With r2SCAN+rVV10, we obtain for Rb2AuHCl6 (space group I4/mmm) an Au-site V_zz of -3.62 ×10²¹ V/m² and a η of the EFG at Au of 0.00. Calculations on SrPtGa2Ge (space group Imm2) with DFT (r2SCAN) yield a Pt-site V_zz of 9.38 ×10²¹ V/m² and a η of the EFG at Pt of 0.65. With DFT (r2SCAN), we obtain for LaPtCuSi2 (space group I-4m2) a La-site V_zz of -0.74 ×10²¹ V/m², a size of the La NMR quadrupolar coupling C_Q of 3.69 MHz, a maximum lanthanum nuclear quadrupole resonance (NQR) frequency of 0.790 MHz, a Pt-site V_zz of -5.74 ×10²¹ V/m² and a η of the EFG at Pt of 0.00. With DFT (r2SCAN), we obtain for MgHfPt (space group P4/nmm) a Hf-site V_zz of 5.15 ×10²¹ V/m².